Within DFT-PBEsol, titanium dioxide (P4_2/mnm, tetragonal) (on the lattice of SnO2) is found to have a computed minimum direct band gap of 1.518 eV. In experiments on unstrained TiO2 (rutile, P42/mnm), the smallest direct gap is 3.2 eV.